VSI (space group P2₁/m) by r2SCAN+rVV10 => worst-axis resistivity scaling figure of merit ρ_0 × λ 180 ×10⁻¹⁶ Ω m², spin polarisation of the current 100 %
CoGa₂Al (space group Cmcm) by r²SCAN => worst-axis resistivity scaling figure of merit ρ_0 × λ 21.9 ×10⁻¹⁶ Ω m²
VW₂Cr (space group P4/mmm) by r²SCAN => worst-axis resistivity scaling figure of merit ρ_0 × λ 9.24 ×10⁻¹⁶ Ω m²
NiIrTeO6 (space group P-31c) by r2SCAN+U => worst-axis resistivity scaling figure of merit ρ_0 × λ 150 ×10⁻¹⁶ Ω m², spin polarisation of the current -100 %
LaPdGa₆ (space group P4/mmm) by r²SCAN => worst-axis resistivity scaling figure of merit ρ_0 × λ 30.8 ×10⁻¹⁶ Ω m²
Y₄Ni₂In₅ (space group P2/m) by r²SCAN => worst-axis resistivity scaling figure of merit ρ_0 × λ 27.9 ×10⁻¹⁶ Ω m²
Pt₂Ag₄Au₃ (space group C2/m) by r²SCAN => worst-axis resistivity scaling figure of merit ρ_0 × λ 14.5 ×10⁻¹⁶ Ω m²
Sr₃Mg₂Bi₄ (space group C2/m) by r2SCAN+rVV10 => worst-axis resistivity scaling figure of merit ρ_0 × λ 160 ×10⁻¹⁶ Ω m²